First-principles data

Pt3CuAl2 (P3m1) by DFT (PBEsol) (remark: without LO-TO splitting) -> highest phonon wavenumber at q = 0 (without LO–TO splitting) 393 cm-1
Sc6YInO12 (R-3), on the lattice of Sc6YGaO12 by HSEsol -> minimum optical phonon frequency ω_min at the Γ point (imaginary modes negative) 109.4 cm-1
MnFeNb2 (Fm-3m) by MACE-MPA-0 (machine-learned potential) -> longitudinal acoustic velocity (polycrystalline average) 5.585 km s⁻¹, aggregate shear-wave velocity VS 2.642 km s⁻¹, Debye temperature (elastic) 363.0 K
PdFe5Pt2 (I4/mmm) by DFT (r2SCAN) -> net magnetization 2.06 μB per atom